DFT results

monoclinic HfO2 [P21/c, #14], Ir_Hf, net magnetization 1 μB (q = -4), 0 μB (q = -5), metastable geometry for q = -4; DD-r2SCAN (remark: it has rearranged away from the named sites; one charge is never the lowest (negative U); an unsure charge correction; such values missed their lab check); vertical emission energy if radiative (electron capture at charge -4): 0.43 eV; vertical photoionization energy (electron release from charge -5): 2.71 eV